DFT results

At the HSE06 hybrid DFT level, interstitial Ti in diamond-cubic Ge (Fd-3m) (at the measured lattice, charge +1, spin 3/2, about Td symmetry, nucleus: Ge with 4 Ge at 2.43 to 2.45 Å, 5.0 Å from the atom with the most spin, mean of 4 alike) (remark: the isotropic part lacks core polarization) shows a ⁷³Ge principal hyperfine coupling constant of smallest magnitude of -6.32 MHz, a ⁷³Ge hyperfine principal value A<sub>2</sub> (ordered by magnitude) of -6.43 MHz and a principal component of A(⁷³Ge) with the largest absolute value of -6.43 MHz.
According to HSE06 hybrid DFT, an Au-on-Ge substitution (AuGe) in rutile germania (P4<sub>2</sub>/mnm, #136) (charge 0, spin 1/2, about C2h symmetry, nucleus: Ge with 6 O at 1.86 to 1.91 Å, 3.47 Å from the atom with the most spin, mean of 4 alike) (remark: the isotropic part lacks core polarization) has a ⁷³Ge principal hyperfine coupling constant of smallest magnitude of -1.29 MHz, a ⁷³Ge hyperfine principal value A<sub>2</sub> (ordered by magnitude) of -1.32 MHz and a principal component of A(⁷³Ge) with the largest absolute value of -1.74 MHz.